First-principles data

When Al₈C₇Zr [#166] is calculated with DFT-r2SCAN, the shear modulus μ is 131 GPa and the E is 315 GPa.

We ran r²SCAN+U on BaF₄Ni [#36] and found that its Λ50 (r2SCAN+U phonon BTE, 300 K) is 18.2 nm and its r2SCAN+U BTE 4ph share of heat-carrying phonon scattering at T = 300 K is 16.8 %.

When B₂CIr₂Y [#139] is calculated with DFT-r2SCAN, the volumetric mass density is 11.23 g cm⁻³, the E_compound − E_competing phases is 63 meV atom⁻¹, the cohesive energy Ec is 7.02 eV per atom and the density of states at the Fermi energy is 0.31 per eV per atom.

We ran Boltzmann equation in r²SCAN, with Hg's mass set to 24 on Cd₂HgO₃ [#12] (temperature: 300, mass of: Hg, mass: 24.0) and found that its share of κ_lat due to interband phonon tunnelling at 300 K (r2SCAN, Boltzmann equation, mass substitution on one element) is 4.51 %, its 4-phonon to total scattering rate ratio τ_4ph⁻¹/τ_tot⁻¹ for heat-carrying modes with one element's mass rescaled (phonon BTE, r2SCAN, 300 K) is 8.2 %, its phonon MFP at 50% κL accumulation at 300 K from the r2SCAN BTE with the atomic mass of one element modified is 45.7 nm, its lattice thermal conductivity along the a axis at 300 K from the Boltzmann transport equation in r2SCAN with the atomic mass of one element changed is 5.76 W m⁻¹ K⁻¹, its r2SCAN lattice thermal conductivity κ_lat in the b direction at 300 K from the Boltzmann transport equation with one element's mass altered is 6.19 W m⁻¹ K⁻¹ and its κL along c at 300 K (r2SCAN BTE, mass of one atomic species changed) is 7.77 W m⁻¹ K⁻¹.

When BBaCuGdO₅ [#100] is calculated with DFT-r2SCAN (remark: the magnetic order is undecided), the magnetic moment per atom is 0.00 μB/atom.

When dolomite-type B₂O₆SnSr is calculated with r²SCANh (remark: without LO-TO splitting), the top zone-centre optical mode is 1258 cm^-1.

We ran DFT-r2SCAN on Nb2Te2Se [P21/m] and found that its phonon-limited resistivity at 300 K along the most conductive direction (r2SCAN) is 201.01 μΩ·cm, its resistivity anisotropy ρ_max/ρ_min (r2SCAN) is 2.97, its phonon-limited resistivity at 77 K from the Ziman formula (r2SCAN) is 66.09 μΩ·cm, its temperature coefficient of the phonon-limited resistivity at 300 K in r2SCAN is 0.348 % per K, its Drude relaxation time at 300 K (r2SCAN) is 4.9 fs and its plasma energy ħω_p (r2SCAN) is 1.75 eV.

We ran DFT-r2SCAN on a (121)-oriented Ag₂Ca surface [#74] and found that its electron work function is 3.31 eV.

When Co₅Ge₃La [#63] is calculated with DFT-r2SCAN, the shear modulus μ is 51 GPa and the E is 135 GPa.

When Li7NbO6 [R3] is calculated with DFT-r2SCAN, the volume is 9.1 Å³ per atom.

We ran DFT-HSE06 on K2GeAs2 [Ibam] and found that its computed direct band gap is 1.71 eV.

We ran DFT-r2SCAN on LaMg₁₂ [#139] and found that its volume is 24.2 Å³ per atom.

When a (100)-oriented H₆NdRh₃ surface [#8] is calculated with DFT-r2SCAN, the electron work function is 4.30 eV.

When BeCaNdO₅Y [#33] (temperature: 300) is calculated with Boltzmann equation in the hybrid HSE06, the κl,avg (HSE06, T = 300 K) is 3.61 W m⁻¹ K⁻¹, the lowest principal lattice thermal conductivity (LTC) at 300 K from an HSE06 phonon BTE calculation is 3.15 W m⁻¹ K⁻¹, the ratio of largest to smallest principal lattice thermal conductivity at 300 K from the phonon Boltzmann equation at the HSE06 level is 1.24, the average phonon linewidth-to-frequency ratio at 300 K from the Boltzmann transport equation with HSE06 is 2.13 % and the κC/(κP + κC) at 300 K (phonon BTE, HSE06) is 15.68 %.

When a (114)-oriented chalcopyrite GeSb₂Zn surface [#122] is calculated with DFT-PBEsol, the surface energy σ is 0.56 J m⁻².

We ran Boltzmann equation in r²SCAN, with Cs's mass set to 39 on CsYHgSe3 [Cmcm] (temperature: 300, mass of: Cs, mass: 39.0) and found that its average lattice thermal conductivity at 300 K (BTE, r2SCAN) with the atomic mass of one element changed is 0.93 W m⁻¹ K⁻¹, its phonon thermal conductivity κph in the highest-κ direction at 300 K, from the Boltzmann equation with r2SCAN and a modified mass for one element is 1.40 W m⁻¹ K⁻¹, its κ_lat along the lowest-conductivity axis (T = 300 K, BTE, r²SCAN, mass of one atomic species changed) is 0.42 W m⁻¹ K⁻¹, its lattice thermal conductivity anisotropy κ_max/κ_min at 300 K with one element's mass changed (BTE, r2SCAN) is 3.30, its κ_lat (avg., isotopically pure, 300 K, r2SCAN-BTE, mass of one element modified) is 0.93 W m⁻¹ K⁻¹ and its mean fractional linewidth ⟨Γ/ω⟩ at T = 300 K from the phonon BTE (r2SCAN, one element assigned a different mass) is 4.31 %.